Relaxed structures from a DFT study of Bi on Y's site in YAl3N4 (Cm)

They can include metastable forms and reference structures, such as a clean host or a free molecule. Learned potentials proposed many of the starting structures, and made any amorphous part.

A periodic cell (Al27BiN36Y8, charge +2), relaxed in r2SCAN with forces of up to 0.18 eV/Å left:
72
Lattice="0 -9.8123 0 9.1326 0 5.0285 -8.6343 -4.9061 5.0669" pbc="T T T"
N 0.155 -8.264 1.327
N 0.157 -4.909 1.324
N 0.153 -1.547 1.327
Al 1.919 -8.196 2.089
Al 1.864 -4.907 2.078
Al 1.918 -1.616 2.089
Al -1.341 -4.905 2.426
Al -1.382 -8.196 2.458
Al -1.384 -1.61 2.456
N -1.223 -9.811 3.431
N 4.724 -8.185 3.442
N -1.197 -6.558 3.392
N 4.712 -4.906 3.419
N -1.194 -3.249 3.389
N 4.723 -1.628 3.438
N 1.294 -8.181 3.914
N 1.288 -4.906 3.938
N 1.295 -1.632 3.917
N -4.639 -9.81 3.963
N -4.635 -6.528 3.981
N -4.632 -3.28 3.981
Al 0.414 -6.543 4.43
Al 0.415 -3.267 4.428
Al -5.517 -11.446 4.48
Al 0.4 -9.813 4.453
Al -5.518 -8.176 4.48
Al 6.303 -8.117 4.481
Al -5.474 -4.905 4.539
Al 6.319 -4.905 4.454
Al 6.302 -1.693 4.478
Y 3.205 -8.16 5.05
Y -2.684 -6.537 5.045
Y 3.213 -4.906 5.033
Y -2.68 -3.275 5.043
Y -2.715 -9.814 5.062
Y -8.625 -8.177 5.062
Y 3.21 -1.647 5.051
N -2.565 -11.463 6.395
N 3.346 -9.809 6.376
N -2.565 -8.165 6.394
N 3.337 -6.519 6.418
N -2.54 -4.906 6.424
N 3.336 -3.292 6.418
N -5.826 -11.46 6.519
N 0.105 -9.812 6.497
N -5.827 -8.164 6.519
N 6.022 -8.174 6.486
N 0.114 -6.542 6.502
N -5.781 -4.906 6.531
N 6.021 -4.903 6.493
N 0.114 -3.269 6.502
N 6.021 -1.634 6.481
Al -0.862 -11.44 7.131
Al 5.043 -9.809 7.126
Al -0.862 -8.185 7.131
Al 5.054 -6.523 7.136
Al -0.82 -4.905 7.071
Al 5.053 -3.286 7.137
Al 1.846 -13.033 7.481
Al -4.041 -11.45 7.505
Al 1.868 -9.811 7.487
Al -4.042 -8.175 7.504
Al 1.847 -6.591 7.481
Al -4.03 -4.905 7.517
N 1.99 -11.441 8.487
N 1.988 -8.183 8.488
N 1.956 -4.905 8.555
N -1.412 -11.442 9.011
N -1.412 -8.179 9.011
N -1.379 -4.904 9.01
Y 0.508 -11.45 10.087
Bi 0.468 -4.904 10.072

A periodic cell (Al27BiN36Y8), relaxed in r2SCAN with forces of up to 0.19 eV/Å left:
72
Lattice="0 -9.8123 0 9.1326 0 5.0285 -8.6343 -4.9061 5.0669" pbc="T T T"
Y -0.001 -3.229 0
N 0.139 -4.909 1.297
N 0.168 -8.201 1.398
N 0.17 -1.623 1.405
Al 1.892 -8.199 2.094
Al 1.838 -4.907 2.061
Al 1.893 -1.617 2.096
Al -1.336 -4.906 2.426
Al -1.352 -8.188 2.459
Al -1.352 -1.625 2.46
N 4.667 -8.154 3.411
N -1.209 -6.54 3.413
N 4.707 -4.906 3.416
N -1.209 -3.273 3.416
N 4.667 -1.656 3.41
N -1.233 -9.813 3.453
N 1.278 -4.906 3.933
N -4.641 -9.81 3.964
N 1.283 -8.182 3.961
N -4.629 -6.55 3.959
N -4.628 -3.257 3.959
N 1.282 -1.632 3.964
Al 6.277 -8.159 4.437
Al 6.321 -4.904 4.45
Al 6.277 -1.649 4.436
Al -5.525 -11.446 4.471
Al 0.39 -9.813 4.472
Al -5.525 -8.176 4.471
Al 0.397 -6.542 4.452
Al -5.493 -4.904 4.489
Al 0.396 -3.27 4.452
Y -2.705 -13.065 5.031
Y 3.203 -11.435 5.046
Y 3.204 -8.184 5.043
Y -2.704 -6.556 5.029
Y 3.209 -4.905 5.025
Y -2.723 -9.812 5.068
N -2.586 -4.906 6.342
N -2.568 -11.451 6.403
N 3.354 -9.809 6.396
N -2.569 -8.172 6.402
N 3.359 -6.541 6.368
N 3.359 -3.268 6.371
N -5.829 -11.447 6.507
N 0.099 -9.809 6.515
N -5.827 -8.179 6.509
N 6.024 -8.176 6.489
N 0.099 -6.532 6.507
N -5.779 -4.908 6.531
N 6.021 -4.904 6.492
N 0.097 -3.277 6.51
N 6.025 -1.631 6.488
Al -0.865 -11.448 7.14
Al 5.059 -9.81 7.124
Al -0.866 -8.172 7.139
Al 5.057 -6.538 7.117
Al -0.897 -4.905 7.108
Al 5.057 -3.271 7.117
Al -4.065 -11.44 7.493
Al 1.867 -9.809 7.498
Al -4.064 -8.183 7.493
Al 1.882 -6.542 7.482
Al -4.015 -4.905 7.515
Al 1.88 -3.265 7.484
N 2.091 -4.903 8.432
N 1.992 -11.449 8.474
N 1.991 -8.17 8.475
N -1.612 -4.903 8.92
N -1.432 -11.45 9.01
N -1.431 -8.169 9.01
Bi 0.438 -4.913 10.04
Y 0.499 -11.494 10.093

A periodic cell (Al27BiN36Y8, charge -2), relaxed in r2SCAN with forces of up to 0.28 eV/Å left:
72
Lattice="0 -9.8123 0 9.1326 0 5.0285 -8.6343 -4.9061 5.0669" pbc="T T T"
Y 0.019 -6.761 0.029
Y 0.011 -3.11 0.007
N 0.13 -4.923 1.229
N 0.231 -1.507 1.439
N 0.258 -8.254 1.504
Al 1.811 -4.919 2.019
Al 1.941 -8.246 2.126
Al 1.925 -1.56 2.101
Al -1.301 -4.918 2.39
Al -1.273 -8.221 2.463
Al -1.279 -1.592 2.452
N 4.624 -8.102 3.442
N -1.188 -6.542 3.404
N 4.701 -4.921 3.426
N -1.17 -3.274 3.38
N 4.634 -1.735 3.433
N -1.232 -9.82 3.518
N 1.288 -4.917 3.912
N 1.301 -11.447 4.002
N -4.623 -9.815 3.974
N 1.319 -8.197 4.04
N -4.622 -6.564 3.974
N -4.607 -3.248 3.963
Al 6.286 -8.15 4.427
Al 0.413 -6.56 4.442
Al 0.419 -3.276 4.435
Al 6.288 -1.696 4.412
Al -5.52 -11.448 4.485
Al 0.408 -9.817 4.506
Al -5.526 -8.186 4.482
Al 6.337 -4.925 4.451
Al -5.469 -4.902 4.569
Y -2.692 -6.604 4.994
Y 3.206 -4.916 5.03
Y -2.674 -3.23 4.981
Y 3.212 -11.441 5.065
Y -2.727 -9.828 5.101
Y 3.22 -8.183 5.099
N -2.596 -4.914 6.212
N -2.564 -11.476 6.422
N 3.376 -9.827 6.43
N -2.57 -8.184 6.421
N 3.349 -6.526 6.405
N 3.369 -3.28 6.379
N -5.805 -11.441 6.496
N 0.104 -9.828 6.54
N -5.827 -8.189 6.497
N 6.04 -8.184 6.505
N 0.083 -6.541 6.479
N 6.021 -4.913 6.499
N 0.099 -3.295 6.495
N 6.055 -1.638 6.495
N -5.663 -4.91 6.586
Al -0.937 -4.926 7.034
Al 5.088 -9.819 7.134
Al 5.059 -6.538 7.133
Al 5.07 -3.277 7.122
Al -0.863 -11.466 7.169
Al -0.865 -8.185 7.161
Al -4.078 -11.441 7.5
Al 1.875 -9.825 7.532
Al -4.085 -8.21 7.498
Al 1.857 -6.531 7.548
Al 1.894 -3.274 7.522
Al -3.821 -4.913 7.623
N 2.175 -4.889 8.448
N 2.012 -11.456 8.485
N 2.012 -8.192 8.479
N -1.954 -4.916 8.721
N -1.437 -11.446 9.019
N -1.441 -8.219 9.011
Bi 0.288 -4.983 9.705

A periodic cell (Al27BiN36Y8, charge -2, atomic moments summing to 1.3 μB), relaxed in r2SCAN with forces of up to 0.13 eV/Å left:
72
Lattice="0 -9.8123 0 9.1326 0 5.0285 -8.6343 -4.9061 5.0669" pbc="T T T"
N 0.142 -4.912 1.245
N 0.286 -8.23 1.434
N 0.281 -1.599 1.434
Al 1.832 -4.913 2.022
Al 1.972 -8.239 2.106
Al 1.969 -1.587 2.104
Al -1.276 -8.231 2.414
Al -1.305 -4.913 2.395
Al -1.276 -1.599 2.415
N 4.605 -8.084 3.432
N -1.174 -6.557 3.373
N 4.714 -4.916 3.422
N -1.175 -3.272 3.375
N 4.604 -1.752 3.434
N -1.211 -9.82 3.471
N 6.601 -9.823 3.667
N 1.293 -4.913 3.909
N 1.308 -11.446 3.994
N -4.615 -9.818 3.965
N 1.312 -8.193 3.996
N -4.602 -6.569 3.978
N -4.602 -3.257 3.979
Al 6.241 -8.137 4.441
Al 0.416 -6.557 4.433
Al 6.334 -4.913 4.449
Al 0.415 -3.271 4.433
Al 6.238 -1.694 4.441
Al -5.508 -11.452 4.48
Al 0.416 -9.819 4.481
Al -5.508 -8.187 4.478
Al -5.472 -4.915 4.584
Y -2.662 -6.592 4.992
Y 3.214 -4.912 5.022
Y -2.662 -3.243 4.996
Y -8.613 -11.578 5.063
Y 3.201 -11.464 5.09
Y -2.703 -9.823 5.069
Y 3.204 -8.179 5.091
Y -8.611 -8.059 5.062
N -2.568 -4.921 6.235
N -2.559 -11.459 6.409
N 3.369 -9.822 6.422
N -2.559 -8.187 6.409
N 3.346 -6.519 6.404
N 3.347 -3.309 6.409
N -5.797 -11.433 6.49
N 0.11 -9.822 6.533
N -5.798 -8.205 6.489
N 6.016 -8.171 6.503
N 0.098 -6.549 6.49
N 6.022 -4.913 6.497
N 0.096 -3.282 6.487
N 6.018 -1.656 6.5
N -5.659 -4.914 6.59
Al 5.08 -9.82 7.128
Al 5.054 -6.537 7.138
Al -0.91 -4.916 7.1
Al 5.055 -3.289 7.14
Al -0.858 -11.463 7.153
Al -0.858 -8.179 7.152
Al -4.07 -11.428 7.487
Al 1.877 -9.822 7.525
Al -4.072 -8.217 7.486
Al 1.872 -6.515 7.551
Al -3.819 -4.918 7.629
Al 1.87 -3.317 7.555
N 2.018 -11.456 8.479
N 2.019 -8.186 8.476
N 2.152 -4.918 8.529
N -1.44 -11.446 9.011
N -1.439 -8.191 9.012
Bi 0.134 -4.909 9.892

A periodic cell (Al27BiN36Y8, charge -4), relaxed in r2SCAN with forces of up to 0.32 eV/Å left:
72
Lattice="0 -9.8123 0 9.1326 0 5.0285 -8.6343 -4.9061 5.0669" pbc="T T T"
N 0.1 -4.897 1.232
N 0.299 -8.124 1.47
N 0.298 -1.687 1.482
Al 1.814 -4.896 1.972
Al 1.97 -8.204 2.092
Al 1.97 -1.591 2.098
Al -1.289 -4.897 2.446
Al -1.216 -8.166 2.457
Al -1.221 -1.632 2.458
Al 4.82 -9.804 2.756
N 4.65 -7.914 3.29
N 4.65 -1.882 3.296
N -1.089 -9.806 3.45
N 4.721 -4.898 3.379
N -1.176 -6.507 3.5
N -1.18 -3.288 3.501
N -4.65 -9.802 3.907
N 1.338 -4.894 3.876
N 1.419 -11.422 4.018
N 1.415 -8.177 4.013
N -4.652 -6.496 4.021
N -4.649 -3.294 4.025
Al -5.52 -11.417 4.446
Al -5.519 -8.187 4.448
Al 0.479 -6.563 4.419
Al 6.337 -4.894 4.41
Al 0.478 -3.227 4.417
Al 0.504 -9.801 4.486
Al 6.2 -8.019 4.496
Al 6.198 -1.768 4.505
Al -5.615 -4.896 4.618
N 5.559 -9.798 4.663
Y -2.705 -9.799 4.871
Y 3.353 -8.197 5.041
Y 3.25 -4.899 4.995
Y 3.356 -1.601 5.048
Y -2.707 -6.484 5.108
Y -2.705 -3.307 5.112
N -2.527 -11.38 6.291
N -2.526 -8.22 6.291
N -5.794 -11.38 6.431
N 3.345 -9.802 6.438
N -5.79 -8.225 6.432
N 0.204 -6.586 6.386
N 3.387 -6.513 6.391
N 3.384 -3.288 6.397
N 0.198 -3.205 6.382
N 0.143 -9.8 6.521
N -2.425 -4.899 6.546
N 6.032 -4.896 6.531
N -5.662 -4.899 6.611
N 6.092 -8.021 6.669
N 6.088 -1.776 6.656
Al 5.195 -9.801 6.814
Al -0.626 -4.895 6.936
Al -0.848 -11.407 7.103
Al -0.848 -8.191 7.104
Al 5.072 -6.491 7.2
Al 5.071 -3.304 7.203
Al -4.064 -11.324 7.37
Al -4.063 -8.282 7.373
Al 1.884 -9.801 7.518
Al 1.896 -6.527 7.503
Al 1.891 -3.267 7.503
N 1.996 -11.453 8.468
N 1.997 -8.152 8.47
N 1.948 -4.896 8.533
N -1.449 -11.374 8.954
N -1.453 -8.22 8.956
Bi -0.318 -4.891 9.576
Y 0.487 -11.607 10.088
Y 0.487 -7.997 10.088

A periodic cell (Al27BiN36Y8, charge -3, atomic moments summing to 0.7 μB), relaxed in r2SCAN with forces of up to 0.15 eV/Å left:
72
Lattice="0 -9.8123 0 9.1326 0 5.0285 -8.6343 -4.9061 5.0669" pbc="T T T"
N 0.097 -4.895 1.248
N 0.249 -8.207 1.424
N 0.245 -1.584 1.42
Al 1.811 -4.894 1.986
Al 1.943 -8.222 2.074
Al 1.941 -1.566 2.072
Al -1.307 -4.895 2.446
Al -1.241 -8.163 2.477
Al -1.245 -1.628 2.475
Al 4.867 -9.803 2.789
N 4.652 -7.926 3.312
N 4.65 -1.869 3.318
N 4.714 -4.898 3.369
N -1.117 -9.803 3.46
N -1.179 -6.508 3.501
N -1.18 -3.28 3.497
N -4.664 -9.801 3.916
N 1.335 -4.895 3.888
N 1.387 -8.175 3.981
N -4.646 -6.498 4.023
N -4.642 -3.29 4.024
N 1.386 -1.615 3.98
Al -5.522 -11.418 4.45
Al -5.522 -8.185 4.45
Al 0.475 -6.558 4.418
Al 6.33 -4.897 4.405
Al 0.475 -3.235 4.416
Al 0.479 -9.802 4.479
Al 6.208 -8.016 4.516
Al 6.204 -1.776 4.52
Al -5.594 -4.895 4.606
N 5.68 -9.8 4.652
Y -2.725 -9.802 4.89
Y 3.323 -8.186 5.033
Y 3.257 -4.898 5
Y 3.322 -1.611 5.036
Y -2.709 -6.476 5.123
Y -2.704 -3.318 5.126
N -2.535 -11.395 6.3
N -2.537 -8.21 6.301
N -5.826 -11.395 6.438
N 3.352 -9.804 6.419
N -5.826 -8.206 6.439
N 0.214 -6.584 6.398
N 3.394 -6.517 6.39
N 3.391 -3.282 6.395
N 0.21 -3.213 6.397
N 0.142 -9.802 6.514
N 6.03 -4.897 6.528
N -5.674 -4.896 6.59
N -2.372 -4.9 6.59
N 6.097 -8.021 6.658
N 6.095 -1.773 6.65
Al 5.203 -9.801 6.8
Al -0.578 -4.901 6.896
Al -0.851 -11.404 7.106
Al -0.851 -8.199 7.106
Al 5.077 -6.494 7.2
Al 5.076 -3.3 7.201
Al -4.079 -11.34 7.381
Al -4.079 -8.266 7.383
Al 1.896 -9.803 7.516
Al 1.913 -6.54 7.502
Al 1.91 -3.255 7.504
N 1.993 -11.451 8.472
N 1.993 -8.155 8.471
N 1.969 -4.897 8.514
N -1.445 -11.379 8.957
N -1.449 -8.222 8.958
Bi -0.168 -4.892 9.605
Y 0.488 -11.59 10.089
Y 0.486 -8.016 10.084

A periodic cell (Al27BiN36Y8, charge -1, atomic moments summing to 0.7 μB), relaxed in r2SCAN with forces of up to 0.25 eV/Å left:
72
Lattice="0 -9.8123 0 9.1326 0 5.0285 -8.6343 -4.9061 5.0669" pbc="T T T"
Y 0.009 -6.671 0.011
Y 0.007 -3.146 0.011
N 0.129 -4.907 1.26
N 0.188 -8.259 1.44
N 0.187 -1.554 1.439
Al 1.817 -4.906 2.042
Al 1.89 -8.226 2.1
Al 1.891 -1.586 2.099
Al -1.322 -4.907 2.409
Al -1.326 -8.21 2.457
Al -1.326 -1.598 2.459
N 4.648 -8.138 3.416
N -1.199 -6.542 3.403
N 4.694 -4.906 3.421
N -1.195 -3.27 3.399
N 4.648 -1.672 3.414
N -1.246 -9.811 3.498
N 1.278 -4.905 3.924
N -4.615 -13.059 3.964
N 1.286 -11.436 3.989
N -4.639 -9.809 3.97
N 1.288 -8.187 3.991
N -4.615 -6.562 3.963
Al 6.271 -8.151 4.431
Al 0.403 -6.546 4.446
Al 0.403 -3.266 4.445
Al 6.27 -1.658 4.43
Al -5.526 -11.444 4.475
Al 0.386 -9.812 4.496
Al -5.529 -8.177 4.474
Al -5.472 -4.905 4.506
Al 6.321 -4.905 4.454
Y -2.689 -13.044 5.012
Y -2.691 -6.57 5.014
Y 3.202 -4.906 5.035
Y 3.202 -11.435 5.054
Y -2.739 -9.82 5.091
Y 3.204 -8.188 5.055
N -2.602 -4.903 6.291
N -2.574 -11.457 6.421
N 3.36 -9.813 6.41
N -2.576 -8.169 6.416
N 3.365 -6.55 6.367
N 3.367 -3.261 6.369
N -5.833 -11.447 6.503
N 0.094 -9.81 6.537
N -5.833 -8.178 6.503
N 6.029 -8.18 6.494
N 0.087 -6.53 6.501
N -5.737 -4.906 6.547
N 6.017 -4.903 6.496
N 0.09 -3.28 6.503
N 6.032 -1.628 6.492
Al 5.066 -9.811 7.13
Al 5.06 -6.542 7.12
Al -0.928 -4.905 7.08
Al 5.062 -3.265 7.12
Al -0.87 -11.451 7.159
Al -0.873 -8.171 7.157
Al -4.083 -11.439 7.499
Al 1.87 -9.811 7.516
Al -4.082 -8.184 7.499
Al 1.882 -6.544 7.498
Al -3.973 -4.904 7.535
Al 1.885 -3.265 7.499
N 2.179 -4.905 8.388
N 2.001 -11.447 8.477
N 1.998 -8.176 8.476
N -1.744 -4.904 8.852
N -1.441 -11.442 9.021
N -1.443 -8.179 9.021
Bi 0.398 -4.912 9.833

A periodic cell (Al27BiN36Y8, charge +1, atomic moments summing to 0.7 μB), relaxed in r2SCAN with forces of up to 0.24 eV/Å left:
72
Lattice="0 -9.8123 0 9.1326 0 5.0285 -8.6343 -4.9061 5.0669" pbc="T T T"
N 0.144 -4.908 1.307
N 0.156 -8.237 1.361
N 0.155 -1.578 1.364
Al 1.895 -8.198 2.089
Al 1.847 -4.906 2.067
Al 1.895 -1.616 2.089
Al -1.343 -4.905 2.423
Al -1.371 -8.195 2.451
Al -1.373 -1.613 2.45
N -1.233 -9.811 3.441
N 4.693 -8.174 3.425
N -1.207 -6.551 3.396
N 4.705 -4.907 3.415
N -1.206 -3.258 3.395
N 4.692 -1.638 3.423
N 1.283 -8.182 3.936
N 1.277 -4.906 3.933
N 1.283 -1.631 3.938
N -4.643 -9.809 3.965
N -4.632 -6.539 3.969
N -4.631 -3.269 3.969
Al 0.398 -6.543 4.438
Al 0.399 -3.268 4.437
Al -5.524 -11.446 4.473
Al 0.388 -9.813 4.464
Al -5.524 -8.175 4.474
Al 6.287 -8.138 4.458
Al -5.485 -4.905 4.512
Al 6.316 -4.906 4.45
Al 6.287 -1.672 4.457
Y 3.2 -11.447 5.046
Y 3.198 -8.174 5.045
Y -2.692 -6.547 5.035
Y 3.206 -4.905 5.026
Y -2.691 -3.266 5.035
Y -2.721 -9.812 5.066
N -2.57 -11.458 6.399
N 3.345 -9.809 6.385
N -2.57 -8.168 6.398
N 3.344 -6.531 6.389
N -2.57 -4.907 6.386
N 3.343 -3.279 6.392
N -5.832 -11.454 6.512
N 0.099 -9.811 6.507
N -5.831 -8.17 6.514
N 6.016 -8.175 6.484
N 0.102 -6.537 6.501
N -5.788 -4.906 6.527
N 6.016 -4.904 6.491
N 0.102 -3.275 6.503
N 6.014 -1.632 6.482
Al -0.866 -11.444 7.135
Al 5.045 -9.809 7.126
Al -0.866 -8.178 7.135
Al 5.051 -6.531 7.124
Al -0.863 -4.906 7.088
Al 5.05 -3.277 7.125
Al -4.057 -11.448 7.498
Al 1.865 -9.81 7.494
Al -4.056 -8.177 7.498
Al 1.861 -6.568 7.478
Al -4.038 -4.906 7.508
Al 1.859 -3.241 7.479
N 1.987 -11.446 8.48
N 1.987 -8.175 8.481
N 2.039 -4.904 8.474
N -1.426 -11.446 9.009
N -1.426 -8.175 9.01
N -1.506 -4.904 8.965
Bi 0.451 -4.911 10.044
Y 0.499 -11.472 10.088
Y 0.499 -8.152 10.089

A periodic cell (Al54BiN72Y17, charge +2), relaxed in r2SCAN with forces of up to 0.11 eV/Å left:
144
Lattice="-6.4205 -3.2708 -10.0826 -5.9223 -11.4476 0.0128 -11.8446 6.5415 0.0256" pbc="T T T"
Y -12.333 -11.442 -10.064
Y -18.246 -9.812 -10.051
Y -12.334 -8.168 -10.068
Y -18.238 -6.537 -10.053
Y -18.251 -0.009 -10.05
Y -18.249 -3.273 -10.05
N -12.178 -13.166 -8.731
N -12.182 -9.821 -8.727
N -18.102 -8.173 -8.707
N -12.185 -6.537 -8.721
N -18.113 -4.903 -8.698
N -12.192 -3.273 -8.729
N -18.102 -1.623 -8.706
N -12.188 -0.008 -8.725
N -18.1 1.718 -8.718
N -15.44 -9.813 -8.604
N -21.332 -8.175 -8.571
N -9.517 -8.178 -8.613
N -15.44 -6.539 -8.605
N -21.375 -4.915 -8.584
N -9.508 -4.904 -8.626
N -15.441 -3.27 -8.604
N -9.509 -1.639 -8.628
N -15.451 0.011 -8.603
Al -10.479 -9.807 -7.98
Al -16.395 -8.173 -7.971
Al -10.489 -6.552 -7.979
Al -16.4 -4.905 -7.971
Al -10.5 -3.272 -7.985
Al -16.392 -1.64 -7.966
Al -10.489 0.01 -7.983
Al -16.33 1.653 -7.956
Al -22.254 -6.557 -7.943
Al -13.675 -9.808 -7.625
Al -19.556 -8.176 -7.577
Al -13.675 -6.539 -7.617
Al -19.59 -4.902 -7.591
Al -7.794 -4.886 -7.614
Al -13.673 -3.274 -7.615
Al -7.796 -1.657 -7.615
Al -19.596 -1.634 -7.608
Al -13.663 -0.005 -7.608
N -13.53 -11.471 -6.673
N -7.6 -6.517 -6.68
N -13.55 -8.181 -6.63
N -19.481 -6.537 -6.596
N -13.55 -4.909 -6.625
N -19.476 -3.26 -6.606
N -7.634 -3.271 -6.644
N -13.552 -1.638 -6.629
N -13.548 1.631 -6.624
N -5.124 -1.637 -6.158
N -11.048 -9.815 -6.117
N -16.969 -8.174 -6.098
N -11.036 -6.544 -6.111
N -16.971 -4.904 -6.096
N -11.048 -3.272 -6.122
N -16.957 -1.633 -6.098
N -11.042 -0.002 -6.115
N -16.964 1.642 -6.132
Al -11.932 -11.447 -5.618
Al -11.934 -8.176 -5.601
Al -17.853 -6.54 -5.596
Al -11.934 -4.91 -5.601
Al -17.851 -3.264 -5.602
Al -6.014 -3.27 -5.619
Al -11.935 -1.637 -5.603
Al -17.842 0.002 -5.599
Al -11.931 1.632 -5.594
Y -9.13 -9.82 -5.018
Y -15.039 -8.156 -5.01
Y -9.099 -6.544 -5.04
Y -15.043 -4.905 -5.01
Y -9.133 -3.27 -5.017
Y -15.029 -1.652 -5
Y -3.212 -1.631 -5.022
Y -9.106 0.011 -5.045
Y -15.041 1.63 -5.006
N -8.979 -8.179 -3.683
N -8.982 -4.916 -3.687
N -8.986 -1.62 -3.693
N -14.906 -0.009 -3.664
N -8.988 1.645 -3.692
N -14.9 3.273 -3.662
N -8.962 -11.448 -3.637
N -12.241 -8.172 -3.554
N -14.926 -6.521 -3.628
N -6.31 -6.54 -3.582
N -12.243 -4.908 -3.557
N -14.925 -3.293 -3.623
N -6.307 -3.266 -3.583
N -12.248 -1.644 -3.561
N -6.308 0.002 -3.584
N -12.238 1.634 -3.556
N -18.147 -6.54 -3.527
N -18.145 -3.271 -3.529
Al -19.085 -4.905 -2.974
Al -7.284 -1.631 -2.951
Al -7.278 -8.165 -2.944
Al -13.199 -6.533 -2.916
Al -7.277 -4.904 -2.946
Al -13.197 -3.28 -2.915
Al -13.197 -0.007 -2.926
Al -7.284 1.643 -2.949
Al -13.198 3.258 -2.926
Al -10.468 -8.171 -2.579
Al -16.413 -6.597 -2.564
Al -10.468 -4.911 -2.578
Al -4.545 -3.27 -2.588
Al -16.413 -3.214 -2.564
Al -10.47 -1.635 -2.581
Al -16.39 0.012 -2.563
Al -4.559 0.002 -2.586
Al -10.468 1.621 -2.579
N -10.323 -9.818 -1.581
N -10.339 -6.545 -1.589
N -4.418 -4.9 -1.599
N -10.342 -3.272 -1.6
N -16.275 -1.621 -1.556
N -4.402 -1.626 -1.591
N -10.348 -0.003 -1.591
N -10.354 3.258 -1.574
N -16.294 -4.905 -1.495
N -7.828 -8.169 -1.068
N -7.835 -4.903 -1.079
N -7.844 -1.633 -1.087
N -13.76 -0.005 -1.055
N -1.876 0 -1.081
N -7.849 1.638 -1.082
N -13.773 -6.532 -1.043
N -13.769 -3.279 -1.039
N -13.75 3.264 -1.05
Al -8.73 -6.526 -0.562
Al -8.729 -3.269 -0.571
Al -8.733 -0.002 -0.568
Al -8.727 3.267 -0.557
Al -8.752 -9.749 -0.534
Al -14.596 -4.904 -0.475
Al -2.83 -1.697 -0.543
Al -14.645 -1.631 -0.539
Al -14.651 1.623 -0.542
Y -5.929 -1.636 0.009
Bi -0.022 0.001 -0.017
Y -5.927 1.631 0.007

A periodic cell (Al54BiN72Y17), relaxed in r2SCAN with forces of up to 0.11 eV/Å left:
144
Lattice="-6.4205 -3.2708 -10.0826 -5.9223 -11.4476 0.0128 -11.8446 6.5415 0.0256" pbc="T T T"
Y -12.361 -4.915 -10.059
Y -18.26 -3.249 -10.05
Y -12.364 -1.633 -10.057
Y -18.238 -9.81 -10.049
Y -18.236 -6.531 -10.046
Y -18.259 0.061 -10.046
N -12.169 -13.113 -8.656
N -12.191 -9.858 -8.747
N -18.095 -8.173 -8.704
N -12.19 -6.559 -8.724
N -18.103 -4.887 -8.704
N -12.192 -3.275 -8.721
N -18.113 -1.595 -8.721
N -12.182 0.002 -8.712
N -15.44 -9.815 -8.602
N -21.32 -8.179 -8.573
N -9.524 -8.184 -8.611
N -15.442 -6.536 -8.602
N -21.356 -4.918 -8.584
N -9.524 -4.908 -8.611
N -15.442 -3.261 -8.596
N -9.521 -1.639 -8.61
N -15.431 0.01 -8.595
N -18.086 1.65 -8.62
Al -10.488 -9.828 -7.997
Al -16.393 -8.175 -7.967
Al -10.487 -6.548 -7.987
Al -16.4 -4.898 -7.965
Al -10.49 -3.273 -7.982
Al -16.408 -1.621 -7.973
Al -10.478 0 -7.978
Al -22.289 -6.563 -7.941
Al -16.361 1.652 -7.941
Al -13.669 -9.831 -7.626
Al -19.567 -8.173 -7.59
Al -13.675 -6.547 -7.618
Al -19.586 -4.9 -7.598
Al -7.772 -4.895 -7.602
Al -13.672 -3.269 -7.609
Al -7.768 -1.656 -7.608
Al -19.595 -1.623 -7.605
Al -13.664 0.007 -7.607
N -13.547 -8.191 -6.65
N -13.548 -11.462 -6.633
N -19.461 -6.534 -6.612
N -7.629 -6.534 -6.635
N -13.553 -4.912 -6.632
N -19.466 -3.26 -6.624
N -7.642 -3.274 -6.614
N -13.541 -1.631 -6.63
N -13.54 1.639 -6.617
N -11.062 -9.817 -6.133
N -16.967 -8.172 -6.095
N -11.051 -6.545 -6.119
N -16.966 -4.899 -6.095
N -11.053 -3.273 -6.113
N -16.976 -1.63 -6.104
N -5.12 -1.648 -6.117
N -11.04 0.002 -6.108
N -16.951 1.638 -6.074
Al -11.934 -11.458 -5.602
Al -11.943 -8.18 -5.614
Al -17.852 -6.534 -5.581
Al -11.94 -4.91 -5.605
Al -17.86 -3.266 -5.588
Al -6.017 -3.277 -5.6
Al -11.932 -1.633 -5.599
Al -17.857 0.005 -5.583
Al -11.927 1.637 -5.592
Y -9.136 -9.8 -5.054
Y -15.03 -8.189 -5.027
Y -9.127 -6.544 -5.025
Y -15.039 -4.902 -5.008
Y -9.135 -3.27 -5.006
Y -15.042 -1.617 -5.028
Y -9.113 0 -5.02
Y -15.025 1.64 -4.992
Y -15.041 4.892 -5.018
N -9.015 -11.44 -3.719
N -8.989 -8.184 -3.678
N -14.893 -6.558 -3.685
N -8.985 -4.915 -3.674
N -14.885 -3.246 -3.685
N -8.978 -1.629 -3.669
N -14.899 -0.002 -3.654
N -8.983 1.636 -3.673
N -12.241 -8.176 -3.577
N -6.314 -6.548 -3.566
N -12.236 -4.905 -3.562
N -6.323 -3.279 -3.571
N -12.225 -1.629 -3.558
N -6.318 0 -3.576
N -12.236 1.642 -3.551
N -14.907 3.275 -3.644
N -18.166 -6.53 -3.534
N -18.161 -3.276 -3.538
Al -7.321 -11.442 -2.963
Al -7.284 -8.181 -2.941
Al -13.194 -6.545 -2.935
Al -7.279 -4.911 -2.941
Al -13.188 -3.262 -2.93
Al -7.271 -1.636 -2.935
Al -13.192 0 -2.921
Al -7.273 1.636 -2.939
Al -13.2 3.276 -2.914
Al -10.485 -8.17 -2.584
Al -16.372 -6.546 -2.576
Al -10.47 -4.907 -2.572
Al -16.368 -3.259 -2.577
Al -4.565 -3.279 -2.586
Al -10.464 -1.629 -2.567
Al -16.388 -0.005 -2.554
Al -4.548 0.004 -2.58
Al -10.466 1.642 -2.566
N -10.397 -9.79 -1.591
N -10.342 -6.541 -1.592
N -16.137 -4.901 -1.647
N -4.424 -4.91 -1.598
N -10.342 -3.271 -1.592
N -4.471 -1.65 -1.606
N -16.259 -1.64 -1.568
N -10.352 0.005 -1.583
N -10.346 3.28 -1.582
N -2.105 0.004 -1.157
N -7.849 -8.186 -1.072
N -13.739 -6.554 -1.059
N -7.843 -4.909 -1.073
N -13.735 -3.256 -1.056
N -7.857 -1.633 -1.072
N -13.764 0.004 -1.055
N -7.858 1.637 -1.074
N -13.77 3.279 -1.046
Al -8.785 -9.796 -0.57
Al -8.729 -6.545 -0.563
Al -2.81 -4.904 -0.57
Al -8.732 -3.274 -0.563
Al -2.86 -1.648 -0.583
Al -8.74 0.002 -0.559
Al -8.729 3.277 -0.559
Al -14.606 -4.904 -0.545
Al -14.641 -1.636 -0.544
Bi -5.96 -11.462 -0.046
Y -5.917 -8.242 0.011
Y -5.916 -4.927 0.013
